DFT results

At the DFT-HSE06 level, Ir2UGe2 (space group I4/mmm) (biaxial ε∥ = +1%, (001) plane) (remark: not the ground state) shows a DOS within ~0.2 eV of EF of 0.369 states/eV per atom, a spin polarization near the Fermi level of 33.91 % and a highest spin moment of any atom of 2.703 μ_B.
At the r2SCAN+rVV10 level, Zn2PbSrO2S2 (space group P3m1) (uniaxial strain ∥ [11-20]: +2.4%, transverse dimensions constant) shows a calculated electronic band gap of 2.62 eV.
At the r2SCAN+rVV10 level, Ga3AuSc3Ge2 (space group P-62m) shows an E_form of -0.67 eV atom⁻¹.
At the DFT-PBEsol level, YBaSe2H (space group P4/mmm) shows a volume per atom of 25.7 Å3/atom.
At the DFT-r2SCAN level, In2Ga2P3As (space group I-4m2) shows an E_form of -0.40 eV atom⁻¹.
According to DFT-PBEsol, Al5Cu3NiCo (space group P4mm) has an E_form of -0.39 eV atom⁻¹.
At the PBE0 level, CaAg2SiS4 (space group Pmn2_1) shows a calculated lowest direct band-gap energy E_dir of 3.949 eV.
According to PBEsol+D3, perovskite MgKF3 has a calculated lowest direct band-gap energy E_dir of 7.458 eV.